| Compound | System | Functional | Remark | Fe-S distance (center to ligand) [Å] | S-Fe-S angle [degrees] |
|---|---|---|---|---|---|
| gaseous FeS2 | name: iron disulfide | ωB97X-D3(BJ) | a ground state's spin is unsure | 2.163 | 180 |